Ba2Ga3Ge [Imm2]
functional: GGA-PBEsol
density of states within about 0.2 eV of the Fermi energy: 0.593 states/eV per atom

NbRu2Ag [P4/mmm]
functional: LDA
density of states within about 0.2 eV of the Fermi energy: 0.989 states/eV per atom
mean Fermi velocity ⟨vF⟩: 3.427 10⁵ m/s

Ru₃PtAl₄ [R-3m]
functional: rev-vdW-DF2
density of states within about 0.2 eV of the Fermi energy: 0.365 states/eV per atom

ZrCuGa [P6₃/mmc]
functional: optB88-vdW
density of states within about 0.2 eV of the Fermi energy: 0.812 states/eV per atom

Ni₂CuIn₄ [R-3m]
functional: GGA-PBEsol
density of states within about 0.2 eV of the Fermi energy: 0.526 states/eV per atom
polycrystalline shear modulus in the Voigt-Reuss-Hill approximation: 24.41 GPa
Young's modulus E in the Hill approximation: 67.17 GPa
elastic tensor component C11: 117.5 GPa
elastic tensor component C12: 77.60 GPa
elastic tensor component C13: 78.74 GPa

LiNbPt₂ [P4/mmm]
functional: HSE
density of states within about 0.2 eV of the Fermi energy: 0.408 states/eV per atom

HfTaSe₄ [P-3m1], constrained to the TaPtSe₄ lattice
functional: HSE06+D3(BJ)
density of states within about 0.2 eV of the Fermi energy: 0.312 states/eV per atom

Ni₄BGe [P4/mmm], constrained to the Ni₄BSi lattice
functional: LAK
density of states within about 0.2 eV of the Fermi energy: 0.295 states/eV per atom

YZn2Tl [Cmcm]
functional: LDA
density of states within about 0.2 eV of the Fermi energy: 0.376 states/eV per atom

ScAgNiGa [P-6m2]
functional: HSEsol
density of states within about 0.2 eV of the Fermi energy: 0.362 states/eV per atom

A15 V₃Sn [Pm-3n]
functional: mTASK
density of states within about 0.2 eV of the Fermi energy: 1.266 states/eV per atom

Zr₂C [P-3m1]
functional: GGA-PBEsol
density of states within about 0.2 eV of the Fermi energy: 0.700 states/eV per atom
mean Fermi velocity ⟨vF⟩: 2.910 10⁵ m/s
polycrystalline shear modulus in the Voigt-Reuss-Hill approximation: 53.79 GPa
Young's modulus E in the Hill approximation: 140.4 GPa
elastic tensor component C11: 288.8 GPa
elastic tensor component C12: 51.75 GPa